PBE run on WMoCuAl5 (space group P4/mmm, no. 123), neutral Al vacancy (next to 6 Al, 2 Cu, 2 Mo and 2 W), 32-atom supercell finished: DOS within ~0.4 eV of EF = 0.356 states/eV per atom
GFN1-xTB (tight binding) run on Si2GeC (space group P-4m2, no. 115) finished: DOS within ~0.4 eV of EF = 0.112 states/eV per atom, largest normal-mode wavenumber at the simulation cell's Brillouin-zone center = 491.5 cm⁻¹
PBE run on L11 CoPt, Zn-on-Co substitution, doped with 25% zinc finished: DOS within ~0.4 eV of EF = 1.113 states/eV per atom, spin polarization near the Fermi level = -58.07 %, total spin moment ms of the cell = 5.811 Bohr magnetons, largest single-site spin moment (m_max) = 1.776 Bohr magnetons
PBE+D3(BJ) run on Ti2Pt3Se10 (space group P-3m1, no. 164) finished: DOS within ~0.4 eV of EF = 0.304 states/eV per atom
AM05 run on LiIn3 (space group Pm-3m, no. 221) (remark: doubtful) finished: DOS within ~0.4 eV of EF = 0.361 states/eV per atom
rev-vdW-DF2 run on Pt4S4Se3Te (space group P1), neutral Se-on-Pt antisite (next to 4 S and 2 Se), 24-atom cell (remark: doubtful: the average over energy may be far from the value at the Fermi level itself, and can even change the other way) finished: DOS within ~0.4 eV of EF = 0.255 states/eV per atom
PBEsol run on TiIrSi2 (space group P2_1/m, no. 11), neutral Ti vacancy, 32-atom supercell finished: DOS within ~0.4 eV of EF = 0.521 states/eV per atom
AM05 run on Heusler LiPd2Ga (remark: doubtful) finished: DOS within ~0.4 eV of EF = 0.361 states/eV per atom
PBEsol run on TaRhCo2 (space group P4/mmm, no. 123) finished: DOS within ~0.4 eV of EF = 0.944 states/eV per atom
r²SCAN run on TaSi4C5 (space group R3m, no. 160) finished: DOS within ~0.4 eV of EF = 0.182 states/eV per atom
PBE run on InGaSe3, two-dimensional crystal finished: DOS within ~0.4 eV of EF = 0.044 states/eV per atom
PBE+D3(BJ) run on Hf3VSe8 (space group C2/m, no. 12) (remark: doubtful) finished: DOS within ~0.4 eV of EF = 0.452 states/eV per atom
PBEsol run on Ba2ZrTaO6 (space group Cmmm, no. 65), Na-on-Ba substitution, site fraction 1/6 finished: DOS within ~0.4 eV of EF = 0.156 states/eV per atom
SCAN run on ZrWS4 (space group Pc, no. 7), Sb-on-S substitution (next to 5 S, 2 W and 2 Zr), doped with 12.5% antimony finished: DOS within ~0.4 eV of EF = 0.451 states/eV per atom
WC run on Au3Cu (space group P4/mmm, no. 123), In-on-Au substitution (site 1 of 2), +1.5% (001) epitaxial strain, dopant fraction 1/24 finished: DOS within ~0.4 eV of EF = 0.307 states/eV per atom
optB88-vdW run on TaNbC2 (space group P-6m2), O substituting for C (next to 3 Nb and 2 Ta), 12.5% O finished: DOS within ~0.4 eV of EF = 0.470 states/eV per atom